DFT results

Calculations on hexagonal Mg₂Co₃Ga in P6₃/mmc with r²SCAN yield an electron occupation of the 3d subshell per cobalt atom of 7.9, a cobalt 3d band centre (filled states only, Fermi level at zero) of -2.38 eV, an electron occupation of the 4s subshell per gallium atom of 1.5, a gallium 4s band centre (filled states only, Fermi level at zero) of -7.24 eV, an electron occupation of the 4p subshell per gallium atom of 3.1 and a gallium 4p band centre (filled states only, Fermi level at zero) of -3.65 eV.
With r²SCAN+rVV10, we obtain for orthorhombic TlPdPaS₃ in Cmcm an electron occupation of the 6s subshell per thallium atom of 1.9, a mean energy of the filled thallium 6s states measured from the valence band edge of -4.80 eV, an electron occupation of the 6p subshell per thallium atom of 0.9, an electron occupation of the 4d subshell per palladium atom of 9.1, a mean energy of the filled palladium 4d states measured from the valence band edge of -2.52 eV and an electron occupation of the 6d subshell per protactinium atom of 2.8.
Calculations on monoclinic Na₂Ca₃CeSe₆ in C2/m with r²SCAN+rVV10 yield an electron occupation of the 5d subshell per cerium atom of 2.1, an electron occupation of the 4f subshell per cerium atom of 1.0, a mean energy of the filled cerium 4f states measured from the valence band edge of -0.62 eV, an electron occupation of the 4p subshell per selenium atom of 5.1 and a mean energy of the filled selenium 4p states measured from the valence band edge of -1.24 eV.
With r²SCAN, we obtain for CoGeTe in Pbca an electron occupation of the 5s subshell per tellurium atom of 1.8, a mean energy of the filled tellurium 5s states measured from the valence band edge of -11.68 eV, an electron occupation of the 5p subshell per tellurium atom of 4.1 and a mean energy of the filled tellurium 5p states measured from the valence band edge of -3.58 eV.
Calculations on hexagonal ScRuGa in P6̄2m with r²SCAN yield an electron occupation of the 3d subshell per scandium atom of 1.8, a scandium 3d band centre (filled states only, Fermi level at zero) of -2.14 eV, an electron occupation of the 4d subshell per ruthenium atom of 7.6, a ruthenium 4d band centre (filled states only, Fermi level at zero) of -2.07 eV, an electron occupation of the 4s subshell per gallium atom of 1.2 and a gallium 4s band centre (filled states only, Fermi level at zero) of -6.84 eV.
Calculations on Sr2MgNi4Sn3 in P-4m2 with r²SCAN yield an electron occupation of the 3d subshell per nickel atom of 9.0, a nickel 3d band centre (filled states only, Fermi level at zero) of -1.57 eV, an electron occupation of the 5s subshell per tin atom of 1.6, a tin 5s band centre (filled states only, Fermi level at zero) of -7.66 eV, an electron occupation of the 5p subshell per tin atom of 3.4 and a tin 5p band centre (filled states only, Fermi level at zero) of -2.71 eV.
With r²SCAN, we obtain for U3Np2P2 in C2/m an electron occupation of the 6d subshell per uranium atom of 2.6, a uranium 6d band centre (filled states only, Fermi level at zero) of -2.77 eV, an electron occupation of the 5f subshell per uranium atom of 3.1, a uranium 5f band centre (filled states only, Fermi level at zero) of -0.90 eV, an electron occupation of the 6d subshell per neptunium atom of 2.5 and an electron occupation of the 5f subshell per neptunium atom of 4.4.
Calculations on hexagonal Ti₄AuGaN₂ in P6̄m2 with r²SCAN yield an electron occupation of the 4p subshell per gallium atom of 2.3, a gallium 4p band centre (filled states only, Fermi level at zero) of -2.92 eV, an electron occupation of the 2p subshell per nitrogen atom of 4.1 and a nitrogen 2p band centre (filled states only, Fermi level at zero) of -5.62 eV.
With r²SCAN, we obtain for rhombohedral Y₃Ag₃SnS₈ in R3̄m an electron occupation of the 4d subshell per silver atom of 9.9, a mean energy of the filled silver 4d states measured from the valence band edge of -2.82 eV, an electron occupation of the 4d subshell per yttrium atom of 1.7, an electron occupation of the 5s subshell per tin atom of 1.2, a mean energy of the filled tin 5s states measured from the valence band edge of -8.14 eV and an electron occupation of the 5p subshell per tin atom of 1.9.
Calculations on hexagonal Mg₅Au₃In in P6₃/mcm with r²SCAN yield an electron occupation of the 5d subshell per gold atom of 9.8, a gold 5d band centre (filled states only, Fermi level at zero) of -5.16 eV, an electron occupation of the 5s subshell per indium atom of 1.4, an indium 5s band centre (filled states only, Fermi level at zero) of -5.97 eV, an electron occupation of the 5p subshell per indium atom of 3.0 and an indium 5p band centre (filled states only, Fermi level at zero) of -3.65 eV.
Calculations on CaLa3Ir8 in R3m with r²SCAN yield an electron occupation of the 5d subshell per lanthanum atom of 2.3, a lanthanum 5d band centre (filled states only, Fermi level at zero) of -2.99 eV, an electron occupation of the 4f subshell per lanthanum atom of 0.3, a lanthanum 4f band centre (filled states only, Fermi level at zero) of -1.91 eV, an electron occupation of the 5d subshell per iridium atom of 8.0 and an iridium 5d band centre (filled states only, Fermi level at zero) of -2.63 eV.
Calculations on hexagonal Ba₅Re₃O₁₅Br in P6₃cm with r²SCAN yield an electron occupation of the 5p subshell per barium atom of 5.9, a mean energy of the filled barium 5p states measured from the valence band edge of -10.33 eV, an electron occupation of the 5d subshell per rhenium atom of 3.8, a mean energy of the filled rhenium 5d states measured from the valence band edge of -4.86 eV, an electron occupation of the 2p subshell per oxygen atom of 4.9 and a mean energy of the filled oxygen 2p states measured from the valence band edge of -2.34 eV.
With r²SCAN+rVV10, we obtain for orthorhombic LiAgPbI₄ in Imma an electron occupation of the 4d subshell per silver atom of 9.9, a mean energy of the filled silver 4d states measured from the valence band edge of -2.64 eV, an electron occupation of the 6s subshell per lead atom of 2.0, a mean energy of the filled lead 6s states measured from the valence band edge of -6.91 eV, an electron occupation of the 6p subshell per lead atom of 1.6 and an electron occupation of the 5p subshell per iodine atom of 5.4.
Calculations on rhombohedral PuPtH₆ in R3̄m with r²SCAN yield an electron occupation of the 6d subshell per plutonium atom of 1.8, a plutonium 6d band centre (filled states only, Fermi level at zero) of -5.67 eV, an electron occupation of the 5f subshell per plutonium atom of 5.7, a plutonium 5f band centre (filled states only, Fermi level at zero) of -0.68 eV, an electron occupation of the 5d subshell per platinum atom of 8.7 and a platinum 5d band centre (filled states only, Fermi level at zero) of -6.00 eV.
Calculations on orthorhombic TmAsS in Pnma with r²SCAN yield an electron occupation of the 5d subshell per thulium atom of 2.0, an electron occupation of the 4s subshell per arsenic atom of 1.6, an arsenic 4s band centre (filled states only, Fermi level at zero) of -10.94 eV, an electron occupation of the 4p subshell per arsenic atom of 3.4, an electron occupation of the 3p subshell per sulfur atom of 4.7 and a sulfur 3p band centre (filled states only, Fermi level at zero) of -3.40 eV.
Calculations on orthorhombic Pt₃As₂ in Ibam with r²SCAN yield an electron occupation of the 5d subshell per platinum atom of 8.8, a platinum 5d band centre (filled states only, Fermi level at zero) of -3.65 eV, an electron occupation of the 4s subshell per arsenic atom of 1.7, an arsenic 4s band centre (filled states only, Fermi level at zero) of -11.68 eV, an electron occupation of the 4p subshell per arsenic atom of 3.3 and an arsenic 4p band centre (filled states only, Fermi level at zero) of -4.82 eV.
With r²SCAN+rVV10, we obtain for triclinic C₁₂H₁₀O₄ in P1̄ an electron occupation of the 2p subshell per carbon atom of 2.7, a mean energy of the filled carbon 2p states measured from the valence band edge of -5.30 eV, an electron occupation of the 1s subshell per hydrogen atom of 0.6, a mean energy of the filled hydrogen 1s states measured from the valence band edge of -5.53 eV, an electron occupation of the 2p subshell per oxygen atom of 4.5 and a mean energy of the filled oxygen 2p states measured from the valence band edge of -4.45 eV.
Calculations on Yb3Cu4Ge4 in Immm with r²SCAN yield an electron occupation of the 4s subshell per germanium atom of 1.3, a germanium 4s band centre (filled states only, Fermi level at zero) of -8.71 eV, an electron occupation of the 4p subshell per germanium atom of 3.1 and a germanium 4p band centre (filled states only, Fermi level at zero) of -2.70 eV.
Calculations on MgIn4Ga4 in I4/mmm with r²SCAN yield an electron occupation of the 5s subshell per indium atom of 1.2, an indium 5s band centre (filled states only, Fermi level at zero) of -4.86 eV, an electron occupation of the 5p subshell per indium atom of 1.9, an indium 5p band centre (filled states only, Fermi level at zero) of -3.91 eV, an electron occupation of the 4s subshell per gallium atom of 1.3 and a gallium 4s band centre (filled states only, Fermi level at zero) of -5.08 eV.
Calculations on hexagonal Sr₂Mg₆Ga₃ in P6̄2m with r²SCAN yield an electron occupation of the 4s subshell per gallium atom of 1.7, a gallium 4s band centre (filled states only, Fermi level at zero) of -5.95 eV, an electron occupation of the 4p subshell per gallium atom of 3.6 and a gallium 4p band centre (filled states only, Fermi level at zero) of -1.49 eV.
Calculations on Sr3Ag2Fe2O5S2 in I4/mmm with r²SCAN yield an electron occupation of the 3p subshell per sulfur atom of 5.1 and a mean energy of the filled sulfur 3p states measured from the valence band edge of -2.29 eV.
Calculations on Pd5SiSb in P4/mmm with r²SCAN yield an electron occupation of the 4d subshell per palladium atom of 9.3, a palladium 4d band centre (filled states only, Fermi level at zero) of -3.40 eV, an electron occupation of the 3p subshell per silicon atom of 2.7, a silicon 3p band centre (filled states only, Fermi level at zero) of -4.44 eV, an electron occupation of the 5s subshell per antimony atom of 1.6 and an antimony 5s band centre (filled states only, Fermi level at zero) of -10.08 eV.
Calculations on Ho2OSeF2 in P63/m with r²SCAN yield an electron occupation of the 5d subshell per holmium atom of 1.3, a mean energy of the filled holmium 5d states measured from the valence band edge of -4.02 eV, an electron occupation of the 2p subshell per oxygen atom of 4.9, a mean energy of the filled oxygen 2p states measured from the valence band edge of -3.05 eV, an electron occupation of the 4p subshell per selenium atom of 4.7 and a mean energy of the filled selenium 4p states measured from the valence band edge of -1.37 eV.
Calculations on tetragonal VIr₂Pt in P4/mmm with r²SCAN yield an electron occupation of the 3d subshell per vanadium atom of 3.8, a vanadium 3d band centre (filled states only, Fermi level at zero) of -2.57 eV, an electron occupation of the 5d subshell per iridium atom of 7.9, an iridium 5d band centre (filled states only, Fermi level at zero) of -3.69 eV, an electron occupation of the 5d subshell per platinum atom of 8.8 and a platinum 5d band centre (filled states only, Fermi level at zero) of -4.65 eV.